Compound	Symmetry	Case	Method	Result
Hf₃InPt₁₂	P4/mmm, #123	-	r²SCAN	calculated bandgap 0.00 eV
GaZr4Sn3Te2Se2	P-42m	-	r²SCAN	ρ_calc 7.38 g/cm^3; energy relative to competing phases 29 meV/atom; atomisation energy per atom 4.64 eV/atom; electronic density of states at the Fermi level N(EF) 0.22 per eV per atom
Cu₂NaNi₄PtSr₄	P3̄m1, #164	-	r2SCAN+rVV10	weighted surface energy of the Wulff shape 0.57 J m-2; fractional area of the dominant set of symmetry-equivalent faces on the Wulff polyhedron 59 %; equilibrium crystal shape (ECS) flatness 2.93; crystal elongation from the Wulff construction 1; equilibrium morphology sphericity 0.76; formation energy of a 5-nanometer particle 0.036 eV/atom
Co₈O₂₄Y₇	Cm, #8	-	r²SCAN	magnetization M 0.03 Bohr magnetons per atom
Ta2CuAl3	P63/mmc	-	r²SCAN	bulk modulus 175 GPa
zinc-blende GeSi (110)	-	sites: 1	RPA, on RPBE's structures	CO adsorption energy E_ads calculated within the random-phase approximation (RPA) -0.55 eV
Cu₃SbSe₃W	R3m, #160	-	r²SCAN	mean atomic volume 22.8 Å³/atom
KO₄YZr	P4̄2₁m, #113	-	r²SCAN	G-modulus 45 GPa; Young's modulus 116 GPa